Computed values

crystal	space group	case	observed	functional	a-axis length [angstrom]	c-axis length [angstrom]	calculated density [g/cc]	avg. NN distance rNN [angstrom]	shortest Na–neighbor distance in the first coordination shell [angstrom]	longest Na bond length in the first coordination shell [angstrom]
scheelite-type NaO₄I	No. 88	(001)-plane biaxial strain: +0.5%	unstrained NaO4I (scheelite type, I41/a): a = 5.32, c = 11.93 Å, density 4.174 g/cm³ (single crystal, X-ray density, X-ray diffraction)	PBEsol	5.367	11.68	4.223	1.917	2.536	2.548